DFT results

Q: What does DFT (PBEsol) give for monoclinic ordered Sr0.75Ca0.25O3 in C2?
A: The enthalpy of mixing ΔH_mix from the Aea2 end members SrO3 and CaO3 is 1.317 meV/atom and the harmonic mean of the directional hole effective masses is 2.124 mₑ.